Calculations on the indium aluminum antimonide InAlSb2 (P3m1) with PET-OMAD-S (machine-learned potential) (remark: without LO-TO splitting) yield a maximum zone-center phonon frequency (no LO-TO splitting) of 296 cm^-1. Calculations on HfSr2GeO6 (Fm-3m) with MACE-MPA-0 (machine-learned potential) (remark: without LO-TO splitting) yield a maximum zone-center phonon frequency (no LO-TO splitting) of 778 cm^-1. Calculations on Pb4Te3Se (Pm-3m) with MACE-MPA-0 (machine-learned potential) (remark: without LO-TO splitting) yield a maximum zone-center phonon frequency (no LO-TO splitting) of 74 cm^-1. Calculations on SnSiO4 (Cmmm) (-0.8% strain applied along the [100] axis) with PBEsol (remark: without LO-TO splitting) yield a maximum zone-center phonon frequency (no LO-TO splitting) of 834 cm^-1.